Computed values

HSE06-D3(BJ)//r²SCAN+rVV10 with a ωB97M-V cluster correction gives the reaction O-H* + BH3 → O-BH2* + H2 (first ligand exchange) on α-cristobalite SiO2(101) at a hydroxyl coverage of 4.9 nm⁻² (one OH per silanol Si) (A_cell = 1.63 nm²) (remark: r2SCAN+rVV10 missed its lab check on barriers) an intrinsic activation energy (adsorbed state to transition state) of 1.05 eV, a TS energy relative to isolated reactants of 0.18 eV and a reverse barrier from the adsorbed products of 1.59 eV.
r²SCAN ΔSCF on r²SCAN+rVV10 geometries gives a C atom (in C4H10AlO; bonded to H, O and 2 C) of the adsorbed product of the step O-H* + AlMe2(OiPr) → O-AlMe(OiPr)* + CH4 on hydroxylated β-Ga2O3(010), with 5.8 terminal OH and 5.8 bridging OH per nm² (coverage 0.73 per nm²) (remark: its lab check passed, but had no case like this; the product may have lower forms) a C 1s binding energy (referenced to the vacuum level of the adsorbate-free surface, calibrated to one measured line) of 291.39 eV.
DFT-r2SCAN gives an In atom (bonded to 5 O; to 6 O without the defect; 2.79 Å from the defect) at an O vacancy (charge 0; the missing O was bonded to 3 In; nearest metals In at 1.5 Å, In at 2.3 Å, In at 2.8 Å, In at 3.8 Å and In at 3.9 Å) in amorphous multicomponent oxide with In, Ga and Zn cations in a mole ratio of 4:1:1 (remark: not checked against measurements; a learned potential made the glass; includes a lasting rearrangement of the glass; with the core hole its sign may differ) a ΔE_B(In 1s, initial state) with respect to the pristine-film In average of 0.18 eV and an initial-state In 1s core-level binding energy shift relative to the same atom in the defect-free structure of 0.36 eV.
DFT-r2SCAN predicts that the 48 Zn atoms in amorphous In-Zn mixed oxide with a molar In-to-Zn ratio of 1:2 (pristine structure from quench run 6) (remark: not checked against measurements; a learned potential made the glass) has a mean initial-state Zn 1s BE shift of the 42 atoms with 4 O nearest neighbors (vs. the overall Zn mean) of 0.01 eV and a mean initial-state Zn 1s BE shift of the 6 atoms with 5 O nearest neighbors (vs. the overall Zn mean) of -0.07 eV.
ωB97M-V//r²SCAN+rVV10 predicts that CH4 on a GaAs(100)-(2×2) surface terminated by As-S heterodimers (molecular adsorption, coverage 0.78 nm⁻²) (remark: not checked against measurements) has an adsorbate binding energy E_b (more negative = stronger binding) of -0.24 eV.
r²SCAN+rVV10 gives the antipolar Pbca phase of Hf0.5Zr0.5O2 with 3.12% cation-site La and 1.56% anion-site F substitution (unstressed, disorder represented by a single Zr16Hf15LaO63F quasirandom cell) a mean La charge state from Bader partitioning, positive for electron loss of 2.16 e, a mean Hf charge state from Bader partitioning, positive for electron loss of 2.73 e, a mean Zr charge state from Bader partitioning, positive for electron loss of 2.69 e, a mean O charge state from Bader partitioning, positive for electron loss of -1.35 e and a mean F charge state from Bader partitioning, positive for electron loss of -0.81 e.
HSE06 on r²SCAN+rVV10 geometries predicts that planar-constrained hexagonal h-AlN doped with Zr on 6.25% of cation sites and charge-balanced by 2.08% cation vacancies (0% biaxial strain relative to the wurtzite phase's (0001) plane, one Al44Zr3N48 SQS cell) (remark: this method missed its lab check) has a calculated band-gap energy (counting any defect levels) of 3.59 eV.
DD-PBE0 on HSE06 geometries predicts that the Al_Hf–F_O pair in ferroelectric orthorhombic HfO2 (charge -1, spin 1/2, on the O site with 3 Hf at a mean 2.10 Å, about C1 symmetry, nucleus: F with 1 Al at 1.94 Å and 2 Hf at 2.40 to 2.47 Å, part of the defect, 2.47 Å from the atom with the most spin) (remark: this charge is never the stable one; the electron may be partly the host's own) has a Fermi contact hyperfine constant for ¹⁹F of 248 MHz, an anisotropic ¹⁹F hyperfine constant b (A∥ = a + 2b) of 27.5 MHz and an atomic spin population (Voronoi partitioning) of 0.067 electrons.
DFT-PBEsol predicts that an isolated Mn adatom on Rh(100) (remark: the same calculation in r2SCAN+rVV10 missed its lab check on barriers) has a minimum activation energy for surface diffusion by hopping of 0.710 eV.
HSE06 on r²SCAN geometries gives InGaZnO4 in the R3m structure with 11.1% Lu occupancy of the Zn positions (dopant density 1.4×10²¹ cm⁻³) (Ga/Zn layer-ordered crystal, periodic neutral dopants, pristine r2SCAN cell, no SOC) (remark: this method missed its lab check) a calculated electron-induced band gap change in the pristine host (jellium model, equal carrier density) of -0.130 eV, an increase in the absorption threshold energy on adding the same number of electrons to the undoped host in jellium of 1.257 eV, a Drude effective mass of the pure host with as many conduction electrons on a homogeneous positive background of 0.443 m0 and an unscreened ω_p of the jellium-compensated pristine host at equal electron concentration of 2.06 eV.
DFT-r2SCAN predicts that Si dangling bond back-bonded to two Si and one O near the SiO2/Si(001) interface (1.2 Å into the Si from interface 1, total charge 0, reaction: Si-H + HCl → Si-Cl + H2) (remark: one path at one site in one model; the reactants have a lower arrangement; only H's modes are counted; not checked against measurements) has a vibrational zero-point term in the forward activation barrier for ¹H of -0.059 eV, a zero-point energy contribution to the forward reaction barrier for deuterium of -0.042 eV, a ZPVE correction to the reverse reaction barrier with H of 0.065 eV, a zero-point contribution to the barrier of the back reaction with deuterium of 0.046 eV, a ZPE correction to ΔE_rxn with ordinary hydrogen (protium) of -0.124 eV and a ΔE_ZPE (reaction, D) of -0.088 eV.
ωB97M-V//ωB97X-D3(BJ) gives the gas-phase dissociation Mo(CO)5(py) → Mo(CO)4(py) + CO (py: pyridine) (remark: not checked against measurements) a bond dissociation energy (BDE) at 0 K of 1.47 eV.
DFT-HSE06 predicts that the point defect P_i in ordered Mg0.125Zn0.875Se in F-43m (atomically ordered alloy) (remark: a lower state may be missing; the guest may have taken a host atom's site; the host's gap may be too narrow; this method missed its lab check) has a (3+/1+) defect level above the top of the valence band of 0.31 eV and a (3+/1+) defect level below the bottom of the conduction band of 2.19 eV.
HSE06-D3(BJ)//r²SCAN+rVV10 with a ωB97M-V cluster correction predicts that the etch step (*Si)(*SiH)2Si• + CF4(g) → (*Si)(*SiH)2SiF + CF3(g) (the dangling bond taking F from CF4) on Si(110):H (1 H per top Si) (A_cell = 1.25 nm²) (remark: not checked against measurements) has an adsorption energy of the pre-reaction complex (negative if exothermic) of -0.11 eV, a net energy change from isolated reactants to isolated products of -0.20 eV, a reaction energy ΔE_r (free reactants to adsorbed products, desorption excluded) of -0.33 eV and a desorption energy of the gas-phase product of 0.14 eV.
DFT-r2SCAN predicts that the point defect S_i in AuAl2 in Fm-3m (S kicks out one Au and occupies its site, S2 partial pressure of 1 bar, neglecting compound formation) (remark: not checked against measurements; the lowest interstitial has a host atom off its site, which may take a high barrier to reach; in the undisturbed crystal it would dissolve less, bind to vacancies more strongly and perhaps move faster) has a log₁₀ solubility of S (S/host atomic ratio) at 100 °C of -18.9, a log₁₀ solubility of S (S/host atomic ratio) at 400 °C of -12.3 and a log₁₀ solubility of S (S/host atomic ratio) at 800 °C of -9.2.
PBEsol + Kubo-Greenwood predicts that randomly distributed Ag_Al substitutional defects in NiAl in Pm-3m (mean over directions with stationary atoms, defect-to-lattice-site ratio 11.8:100, or 24% of the aluminum positions) has a residual resistivity ρ_0 of 16.2 micro-ohm cm and a residual resistivity per unit defect concentration of 1.4 μΩ cm per % of sites.